{"compound": "BaLaCuO2(BO3)", "space_group": "P4bm", "method": "DFT-r2SCAN", "magnetic moment [μB/atom]": 0.0}